crystal & space group & system & method & remark & result \\
\hline
thermal Ir ALD on Ir(111) (Ir(hfac)(CO)2/purge/O3/purge/H2/purge) & - & doses: 10 Pa for 2 s then 100 Pa for 10 s then 100 Pa for 10 s, with 5 s purges, hfac: hexafluoroacetylacetonate & a mean-field microkinetic model on optB88-vdW//rev-vdW-DF2 (worse than guessing on published processes) & this model missed its lab check; the model has no sink for the precursor's carbon, so any that stays limits growth; self-limited growth & net Ir GPC at 200 °C 1.9 atoms/nm²; net Ir GPC at 300 °C 2.9 atoms/nm² \\
hexagonal NbN (niobium nitride) & P-6m2 & Ge diffusion by exchange with a vacancy, substituting for Nb, as a complex with a vacant Nb site & r2SCAN meta-GGA & not checked against measurements; activation energies built on it missed their lab check & barrier to migration parallel to the (001) plane 2.41 eV; upper bound on the barrier to 3D long-range migration, Em 3.57 eV; peak energy of the highest impurity–vacancy exchange step, measured from the most strongly bound impurity–vacancy pair 0.24 eV \\
sinoite (disilicon dinitride oxide) & - & Mn replacing Si, +1 charge state, S = 1, near-C1 symmetry & DD-PBE0 on HSE06 geometries & - & total manganese spin population 2.01 electrons; total nitrogen spin population -0.07 electrons; total oxygen spin population 0.01 electrons; total silicon spin population 0.05 electrons \\
Si0.5Ge0.5(100)-(2×1) with one H on each dimer atom, then O added at 13.1 per nm² & - & recoil ejection of H from the surface, primary knock-on atom H in the topmost position, 1 H–O bond to the slab, directed along the normal toward vacuum, 1.22 nm² cell, 0 K & r2SCAN meta-GGA & - & initial length of the H–O bond to the surface 0.96 Å; Bader charge on the kicked H atom before the kick 0.66 e; avg. Bader charge (bonded O neighbors, pre-kick) -1.46 e \\
zircon-type ZrSiO4 & - & Y replacing Zr, charge +1, spin 1, about C1 symmetry, nucleus: O with 1 Si at 1.66 Å and 2 Zr at 2.22 to 2.29 Å, 6.87 Å from the atom with the most spin & PBEsol on HSE06 geometries & - & isotropic part of the ¹⁷O hyperfine tensor -14.4 MHz; electron–nuclear dipolar coupling constant T for ¹⁷O (A∥ = A_iso + 2T) -22.5 MHz; spin-up minus spin-down electron count in the atom's Voronoi cell 0.285 electrons \\
GaN(0001) with F at three quarters of a monolayer relative to the top Ga layer & - & ligand transfer F* + TiCl4 → Cl* + TiFCl3, which hands Cl to a top Ga atom (originally bonded to 3 N and 3 F), 1.40 nm² supercell & r2SCAN+rVV10 & other bonds change too; the polar slab has an unscreened field; the saddle may be that of another motion & zero-point energy contribution to the activation energy from the adsorbed state 0.01 eV; ΔZPE of the transition state relative to the separated reactants 0.04 eV \\
Ni2Si & Pnma & interstitial Mg & optB86b-vdW on r2SCAN geometries & not checked against measurements; the whole cell distorts, so it may depend on the cell's size; it pushes an atom of Ni off its site & dissolution energy of Mg, referenced to bulk Mg 3.62 eV \\
cubic Ru-Ti compound RuTi & Pm-3m & Ir replacing Ti, Δμi ≤ 0 and vacancy E_f ≥ 0 as the only bounds on the rich limits, no limits from other compounds & PBEsol on r2SCAN geometries & not checked against measurements & solution energy of Ir under Ru-rich conditions, relative to bulk Ir 1.01 eV; solution energy of Ir under Ti-rich conditions, relative to bulk Ir 2.52 eV \\
adsorbed TiF4 on Al-terminated Al3Ti(110) carrying 17.1 pre-adsorbed H per nm² & - & supercell area of 1.4 nm² & optB88-vdW//rev-vdW-DF2 & the same calculation in rev-vdW-DF2 missed its lab check on clean surfaces; the search may have missed a lower arrangement of the layer; it binds differently on the clean surface & E_ads − E_ads(clean surface), positive if weaker 1.32 eV \\
scission of the silicon–oxygen bond of Si(OH)3-OC(O)CH3, a cluster model of deposited SiO2, by OH⁻ in water & - & 3 additional explicit water molecules, 1 M etchant, associative mechanism & LC-ωPBE-D3(BJ)/SMD//B3LYP-D4 & this method missed its lab check; the change with temperature is unreliable & log10 of the Eyring rate constant per bond (s⁻¹) at 80 °C and 1 M etchant 5.1 \\
Ga-Zn-O in the amorphous phase (Ga:Zn at. ratio 2:1) & - & Zn atom (bonded to 5 O; 3.23 Å from the defect) at interstitial H (charge -1; as H on metal; nearest metals Ga at 1.6 Å, Zn at 2.5 Å, Zn at 3.0 Å, Zn at 3.1 Å and Zn at 3.2 Å) & r2SCAN meta-GGA & such values missed their lab check; a learned potential made the glass; usually not the lowest form at this charge & ⁶⁷Zn quadrupolar coupling constant C_Q 16.9 MHz; EFG asymmetry parameter η 0.19 \\
cleavage of the Si–O bond in Si(OH)F2-OH by HF in combination with H3PO4, in aqueous solution & - & associative reaction path, 1 M etchant as a preformed complex, 3 added explicit waters & ωB97M-V/C-PCM//B3LYP-D4 & this method missed its lab check & reactant-complex free energy at 25 °C, referenced to the free reactants 36.9 kJ mol⁻¹; relative Gibbs energy of TS1 (Si-F formation, 25 °C, separated reactants taken as zero) 43.5 kJ mol⁻¹; Gibbs free energy of the first intermediate (adduct) relative to the separated reactants at 25 °C 8.4 kJ mol⁻¹; Gibbs free energy change from the isolated reactants to the second transition state (hydrogen transfer) at 25 °C 20.7 kJ mol⁻¹; G_rel of intermediate 2 (adduct, 25 °C, reference: reactants at infinite separation) 13.4 kJ mol⁻¹; Gibbs free energy change from the separated reactants to the product complex at 25 °C 12.3 kJ mol⁻¹ \\
surface reaction of adsorbed NH3 with adsorbed I, giving adsorbed NH2 and HI, on the Al-terminated (110) face of D0₂₃-type ZrAl3 & - & - & harmonic transition-state theory on r2SCAN+rVV10//rev-vdW-DF2 & the same calculation in rev-vdW-DF2 missed its lab check on barriers & log10 of the forward rate constant in s⁻¹ at 200 °C, per site at unit coverages -8.6; log10 of the forward rate constant in s⁻¹ at 300 °C, per site at unit coverages -5.0; log10 of the forward rate constant in s⁻¹ at 400 °C, per site at unit coverages -2.5; 300 °C reverse rate constant per site at unit coverages, log10(k/s⁻¹) 4.0 \\
CCHCH2O(a) → CCHCHO(a) + H(a) on the Pt(111) facet & - & - & r2SCAN+rVV10//rev-vdW-DF2 & not checked against measurements & reaction energy with each species adsorbed separately -0.69 eV \\
rutile tin dioxide & - & Cr replacing Sn, charge +1, spin 1/2, about D2h symmetry, nucleus: Sn with 6 O at 2.05 to 2.15 Å, 3.69 Å from the atom with the most spin, mean of 4 alike & r2SCAN on HSE06 geometries & the ground state is unsure & spin-up minus spin-down electron count in the atom's Voronoi cell 0.001 electrons \\
non-crystalline In–Ga–Zn oxide with [In]:[Ga]:[Zn] = 2:3:1 & - & O atom (bonded to 1 In, 1 Ga and 1 Zn at 1.83 to 2.09 Å), undefected host, quenched structure no. 6 & HSE06 on r2SCAN geometries & such values missed their lab check; a learned potential made the glass & ¹⁷O quadrupolar coupling constant C_Q 4.69 MHz \\